formula  symmetry  case  method  remark  result
BaCdTiSe4  #11  +2% biaxial strain in the (100) plane  MACE-MPA-0 (machine-learned potential)  doubtful: it relaxed to a cell whose proportions differ from the given one's by over 8%  E(ε) − E(0) 1.400 meV per atom; mean in-plane stress σ∥ (positive = tensile) 0.321 GPa
Ba6Ni5O15  #155  +2% biaxial strain in the (10-10) plane  r²SCAN  doubtful  E(ε) − E(0) 6.922 meV per atom
orthorhombic SiSe2  -  -1.5% biaxial strain in the (001) plane  LDA  doubtful: it relaxed to a cell whose proportions differ from the given one's by over 8%  E(ε) − E(0) 1.842 meV per atom; mean in-plane stress σ∥ (positive = tensile) -0.532 GPa
CrSi  #198  +3% biaxial strain in the (110) plane, other dimensions held  PET-OMat-S (machine-learned potential)  -  E(ε) − E(0) 26.52 meV per atom; mean in-plane stress σ∥ (positive = tensile) 10.86 GPa